Simulation summary

When an interstitial Na atom (Na_i) in quartz (SiO2) (P3221) (charge 0, spin 1/2, about C1 symmetry, nucleus: O with 2 Si at 1.60 to 1.76 Å and 1 Na at 2.42 Å, 1.76 Å from the atom with the most spin) is calculated with r2SCAN on HSE06 geometries (remark: this charge is never the stable one; in a test radical the isotropic part was over 25% off the all-electron value), the isotropic hyperfine interaction with the oxygen-17 nucleus is -132 MHz and the anisotropic ¹⁷O hyperfine coupling constant b (A∥ = a + 2b) is -18.6 MHz.